Simulation summary

bare W(110), reaction C2H5O* → C2H5* + O* at a full inhibitor layer of ethanol (bound by EtOH → C2H5O* + ½ H2; 6.7 per nm²), 1.48 nm² cell by r2SCAN+rVV10 (remark: this method missed its lab check on layers' densities and losses; a lower path may exist) -> energy barrier 0.79 eV
amorphous Al2O3 with 7.2 OH per nm², reaction O-H* + MoCl5 → O-MoCl4* + HCl at a full inhibitor layer of hexanethiol (bound by HexSH + OH* → C6H13S* + H2O; 4.5 per nm²), 1.11 nm² cell by r2SCAN+rVV10 (remark: not checked against measurements; from a constrained structure, not a true saddle; one patch of a glass that a learned potential made; the slab has a lower form) -> energy of the transition state with respect to the separated reactants 1.58 eV, energy barrier with respect to the adsorbed state 2.13 eV, shift of the transition-state energy by the inhibitor, inhibited less uninhibited surface, each at its best site 2.90 eV
bixbyite In2O3 (Ia-3), N on O's site, charge +3, spin 1, about C1 symmetry, nucleus: O with 4 In at 2.15 to 2.25 Å, 2.86 Å from the atom with the most spin by HSE06 hybrid DFT -> ¹⁷O principal hyperfine coupling constant (smallest in magnitude) -0.63 MHz, intermediate-magnitude principal value of the ¹⁷O hyperfine tensor -1.96 MHz, ¹⁷O principal hyperfine coupling constant (largest in magnitude) -7.90 MHz, A_iso^core(¹⁷O) 2.22 MHz
α-cristobalite SiO2(101) with 4.9 single silanols per nm², reaction O-Hf(C5H5)(NMe2)2* + HCOOH → O-Hf(C5H5)(NMe2)(O2CH)* + HNMe2 (co-reactant's ligand exchange; following O-H* + HfCp(NMe2)3 → O-Hf(C5H5)(NMe2)2* + HNMe2; the grafted Hf is bonded to one O of the surface), 1.63 nm² cell by r2SCAN+rVV10 -> d(H–N) at the TS (bond formed) 1.57 Å, d(Hf–O) at the TS (bond formed) 3.27 Å, TS bond length of the O–H bond that is cleaved 1.05 Å, TS bond length of the Hf–N bond that is cleaved 2.08 Å, lower bound on the imaginary frequency of the transition state 47 cm-1
non-crystalline In–Ga–Zn oxide with [In]:[Ga]:[Zn] = 3:1:2, O atom (neighbours Ga at 1.90 Å (which has 4 O), Zn at 1.96 Å (3 O), Zn at 2.08 Å (4 O), In at 2.26 Å (5 O); 2.98 Å from the defect) at an O vacancy (charge +2; the missing O was bonded to 1 In and 2 Zn; nearest metals Zn at 2.2 Å, In at 2.6 Å, Zn at 2.9 Å, Zn at 3.2 Å and In at 3.2 Å) by r2SCAN with half a core hole (remark: such values missed their lab check; a learned potential made the glass) -> shift in the O K-edge absorption threshold with respect to the same atom without the defect 0.26 eV, shift of the intensity-weighted mean energy of the O K-edge absorption vs. the same atom with the defect absent 0.02 eV
Al adatom on free-standing O-doped 1H-WS2 monolayer (one upper-face S replaced by O) by RPBE on r2SCAN+rVV10 geometries (remark: the same calculation in r2SCAN+rVV10 missed its lab check) -> maximum binding energy over all sites, relative to the free atom (positive = bound) 0.96 eV, relative energy of the permeation transition state (reference: isolated atom) 3.81 eV, energy of the most strongly bound site measured from the adatom state on the pristine sheet -0.45 eV, energy change from an adatom on the pristine sheet to the transition state for crossing the sheet 4.32 eV
dissociative attachment of an electron to an isolated Ru(C3H5) molecule to give the allyl anion and atomic ruthenium by r2SCAN-D4//ωB97X-D3(BJ) (remark: not checked against measurements; an atom's spin-orbit lowering may be too small) -> thermochemical threshold E_th(0 K) 2.32 eV
a-InGaZnO4 model prepared by cooling at 3 K/ps, In atom (neighbours O at 2.02, 2.03, 2.14, 2.26 and 2.61 Å; nearest metal Ga at 3.16 Å; 4.32 Å from the defect) at an O vacancy (charge +1; the missing O was bonded to 3 Ga; nearest metals Ga at 1.8 Å, Ga at 2.0 Å, Ga at 2.4 Å, Ga at 2.8 Å and Zn at 3.4 Å) by LAK on r2SCAN geometries (remark: not checked against measurements; a learned potential made the glass; the isotropic part lacks core polarization; this form is never the stable one in HSE06) -> a_iso(¹¹⁵In) -22.5 MHz, weakest principal hyperfine coupling to the indium-115 nucleus -21.5 MHz, intermediate-magnitude principal value of the ¹¹⁵In hyperfine tensor -22.4 MHz, ¹¹⁵In A-tensor principal value (largest by absolute value) -23.7 MHz